DFT results

| compound | symmetry | method | remark | relative energy vs. the P4/ncc polymorph [meV atom⁻¹] |
|---|---|---|---|---|
| WO₃ | P4̄2₁m, tetragonal | CHGNet 0.3.0 (machine-learned potential) | doubtful | -0.570 |
| WSe₃ | P4/nmm, tetragonal | DFT (PBE) | doubtful: it includes the strain energy of another functional's geometry | 237.6 |